r2SCAN predicts that CrLa6Ge2S14 (P1, triclinic) (T = 300 K) has an upper cut-off frequency enclosing 50% of the integrated spectral thermal conductivity κ(ω) of 35 cm⁻¹ and an upper cut-off frequency enclosing 90% of the integrated spectral thermal conductivity κ(ω) of 67 cm⁻¹.
r2SCAN predicts that Ga2SrP2 (R-3m, rhombohedral) (T = 600 K) has an upper cut-off frequency enclosing 50% of the integrated spectral thermal conductivity κ(ω) of 75 cm⁻¹ and an upper cut-off frequency enclosing 90% of the integrated spectral thermal conductivity κ(ω) of 135 cm⁻¹.
r2SCAN predicts that VNaO2F2 (P2_1, monoclinic) (T = 300 K) has an upper cut-off frequency enclosing 50% of the integrated spectral thermal conductivity κ(ω) of 91 cm⁻¹ and an upper cut-off frequency enclosing 90% of the integrated spectral thermal conductivity κ(ω) of 685 cm⁻¹.
r2SCAN gives LiAuF6 (lithium hexafluoroaurate) (R-3, rhombohedral) (T = 300 K) an upper cut-off frequency enclosing 50% of the integrated spectral thermal conductivity κ(ω) of 45 cm⁻¹ and an upper cut-off frequency enclosing 90% of the integrated spectral thermal conductivity κ(ω) of 212 cm⁻¹.
r2SCAN predicts that SrTl2O4 (Pnma, orthorhombic) (T = 300 K) has an upper cut-off frequency enclosing 50% of the integrated spectral thermal conductivity κ(ω) of 53 cm⁻¹ and an upper cut-off frequency enclosing 90% of the integrated spectral thermal conductivity κ(ω) of 144 cm⁻¹.
r2SCAN+U gives VAl2MgO6 (P1, triclinic) (T = 300 K) an upper cut-off frequency enclosing 50% of the integrated spectral thermal conductivity κ(ω) of 115 cm⁻¹ and an upper cut-off frequency enclosing 90% of the integrated spectral thermal conductivity κ(ω) of 255 cm⁻¹.
r2SCAN predicts that K2CdCr2O8·2H2O (P-1, triclinic) (T = 300 K) has an upper cut-off frequency enclosing 50% of the integrated spectral thermal conductivity κ(ω) of 45 cm⁻¹ and an upper cut-off frequency enclosing 90% of the integrated spectral thermal conductivity κ(ω) of 135 cm⁻¹.
r2SCAN+rVV10 predicts that DyCsS2 (R-3m, rhombohedral) (T = 300 K) has an upper cut-off frequency enclosing 50% of the integrated spectral thermal conductivity κ(ω) of 49 cm⁻¹ and an upper cut-off frequency enclosing 90% of the integrated spectral thermal conductivity κ(ω) of 108 cm⁻¹.
r2SCAN+U gives In2CoTeO8 (Cmmm, orthorhombic) (T = 300 K) an upper cut-off frequency enclosing 50% of the integrated spectral thermal conductivity κ(ω) of 88 cm⁻¹ and an upper cut-off frequency enclosing 90% of the integrated spectral thermal conductivity κ(ω) of 231 cm⁻¹.
r2SCAN+U gives Cr3O4 (chromium(II,III) oxide) (I4_1/amd, tetragonal) (T = 300 K) an upper cut-off frequency enclosing 50% of the integrated spectral thermal conductivity κ(ω) of 62 cm⁻¹ and an upper cut-off frequency enclosing 90% of the integrated spectral thermal conductivity κ(ω) of 222 cm⁻¹.
r2SCAN gives Ho2O2(SO4) (holmium oxysulfate) (C2/c, monoclinic) (T = 600 K) an upper cut-off frequency enclosing 50% of the integrated spectral thermal conductivity κ(ω) of 78 cm⁻¹ and an upper cut-off frequency enclosing 90% of the integrated spectral thermal conductivity κ(ω) of 489 cm⁻¹.
r2SCAN predicts that Al2Ga2As2O9 (Pbam, orthorhombic) (T = 600 K) has an upper cut-off frequency enclosing 50% of the integrated spectral thermal conductivity κ(ω) of 50 cm⁻¹ and an upper cut-off frequency enclosing 90% of the integrated spectral thermal conductivity κ(ω) of 440 cm⁻¹.
r2SCAN+U gives SnMn3O8 (P6_3mc, hexagonal) (T = 600 K) an upper cut-off frequency enclosing 50% of the integrated spectral thermal conductivity κ(ω) of 79 cm⁻¹ and an upper cut-off frequency enclosing 90% of the integrated spectral thermal conductivity κ(ω) of 206 cm⁻¹.
r2SCAN+rVV10 predicts that MgSrBaSbAs (Cmc2_1, orthorhombic) (T = 600 K) has an upper cut-off frequency enclosing 50% of the integrated spectral thermal conductivity κ(ω) of 38 cm⁻¹ and an upper cut-off frequency enclosing 90% of the integrated spectral thermal conductivity κ(ω) of 93 cm⁻¹.
r2SCAN+rVV10 gives In2SnSe (I-42d) (at 300 K) an upper cut-off frequency enclosing 50% of the integrated spectral thermal conductivity κ(ω) of 25 cm⁻¹ and an upper cut-off frequency enclosing 90% of the integrated spectral thermal conductivity κ(ω) of 71 cm⁻¹.
r2SCAN+rVV10 predicts that alpha-magnesium chloride (R-3m, rhombohedral) (T = 600 K) has an upper cut-off frequency enclosing 50% of the integrated spectral thermal conductivity κ(ω) of 84 cm⁻¹ and an upper cut-off frequency enclosing 90% of the integrated spectral thermal conductivity κ(ω) of 174 cm⁻¹.
r2SCAN predicts that Al2Ba3N4 (C2/c, monoclinic) (T = 600 K) has an upper cut-off frequency enclosing 50% of the integrated spectral thermal conductivity κ(ω) of 76 cm⁻¹ and an upper cut-off frequency enclosing 90% of the integrated spectral thermal conductivity κ(ω) of 445 cm⁻¹.
r2SCAN gives PdF3 (palladium trifluoride) (P321, trigonal) (T = 300 K) an upper cut-off frequency enclosing 50% of the integrated spectral thermal conductivity κ(ω) of 42 cm⁻¹ and an upper cut-off frequency enclosing 90% of the integrated spectral thermal conductivity κ(ω) of 129 cm⁻¹.
r2SCAN+rVV10 gives NbBa3P3O (Pnma, orthorhombic) (T = 600 K) an upper cut-off frequency enclosing 50% of the integrated spectral thermal conductivity κ(ω) of 32 cm⁻¹ and an upper cut-off frequency enclosing 90% of the integrated spectral thermal conductivity κ(ω) of 77 cm⁻¹.
r2SCAN+U gives Sr3ZnNiO6 (R-3c) (at 600 K) an upper cut-off frequency enclosing 50% of the integrated spectral thermal conductivity κ(ω) of 60 cm⁻¹ and an upper cut-off frequency enclosing 90% of the integrated spectral thermal conductivity κ(ω) of 246 cm⁻¹.
r2SCAN+rVV10 predicts that NbOI2 (niobium oxide diiodide) (C2, monoclinic) (T = 600 K) has an upper cut-off frequency enclosing 50% of the integrated spectral thermal conductivity κ(ω) of 59 cm⁻¹ and an upper cut-off frequency enclosing 90% of the integrated spectral thermal conductivity κ(ω) of 322 cm⁻¹.
r2SCAN+U gives NiMn2O6 (P-31m) (at 600 K) an upper cut-off frequency enclosing 50% of the integrated spectral thermal conductivity κ(ω) of 112 cm⁻¹ and an upper cut-off frequency enclosing 90% of the integrated spectral thermal conductivity κ(ω) of 258 cm⁻¹.
r2SCAN gives Dy2O2CN2 (P-3m1, trigonal) (T = 300 K) an upper cut-off frequency enclosing 50% of the integrated spectral thermal conductivity κ(ω) of 74 cm⁻¹ and an upper cut-off frequency enclosing 90% of the integrated spectral thermal conductivity κ(ω) of 165 cm⁻¹.
r2SCAN+rVV10 predicts that NbOF3 (niobium oxytrifluoride) (Aem2, orthorhombic) (T = 300 K) has an upper cut-off frequency enclosing 50% of the integrated spectral thermal conductivity κ(ω) of 89 cm⁻¹ and an upper cut-off frequency enclosing 90% of the integrated spectral thermal conductivity κ(ω) of 659 cm⁻¹.
r2SCAN predicts that Na2LiIrO4 (P2/m) (at 300 K) has an upper cut-off frequency enclosing 50% of the integrated spectral thermal conductivity κ(ω) of 100 cm⁻¹ and an upper cut-off frequency enclosing 90% of the integrated spectral thermal conductivity κ(ω) of 318 cm⁻¹.
r2SCAN+rVV10 predicts that Ge2SbSe3 (P2_1/m, monoclinic) (T = 600 K) has an upper cut-off frequency enclosing 50% of the integrated spectral thermal conductivity κ(ω) of 34 cm⁻¹ and an upper cut-off frequency enclosing 90% of the integrated spectral thermal conductivity κ(ω) of 89 cm⁻¹.
r2SCAN+U predicts that V2FeAg3O8 (C2/c, monoclinic) (T = 300 K) has an upper cut-off frequency enclosing 50% of the integrated spectral thermal conductivity κ(ω) of 61 cm⁻¹ and an upper cut-off frequency enclosing 90% of the integrated spectral thermal conductivity κ(ω) of 366 cm⁻¹.
r2SCAN predicts that SnLaF7 (P2_1/c, monoclinic) (T = 300 K) has an upper cut-off frequency enclosing 50% of the integrated spectral thermal conductivity κ(ω) of 35 cm⁻¹ and an upper cut-off frequency enclosing 90% of the integrated spectral thermal conductivity κ(ω) of 148 cm⁻¹.
r2SCAN+U predicts that VMn2O6 (P4_2/mnm, tetragonal) (T = 300 K) has an upper cut-off frequency enclosing 50% of the integrated spectral thermal conductivity κ(ω) of 117 cm⁻¹ and an upper cut-off frequency enclosing 90% of the integrated spectral thermal conductivity κ(ω) of 285 cm⁻¹.
r2SCAN+rVV10 predicts that Ba3GdInS6 (R-3c) (at 600 K) has an upper cut-off frequency enclosing 50% of the integrated spectral thermal conductivity κ(ω) of 34 cm⁻¹ and an upper cut-off frequency enclosing 90% of the integrated spectral thermal conductivity κ(ω) of 119 cm⁻¹.
r2SCAN+U predicts that NiCaF6 (R-3, rhombohedral) (T = 300 K) has an upper cut-off frequency enclosing 50% of the integrated spectral thermal conductivity κ(ω) of 43 cm⁻¹ and an upper cut-off frequency enclosing 90% of the integrated spectral thermal conductivity κ(ω) of 235 cm⁻¹.
r2SCAN gives Sn2Ir (Fm-3m, cubic) (T = 600 K) an upper cut-off frequency enclosing 50% of the integrated spectral thermal conductivity κ(ω) of 63 cm⁻¹ and an upper cut-off frequency enclosing 90% of the integrated spectral thermal conductivity κ(ω) of 136 cm⁻¹.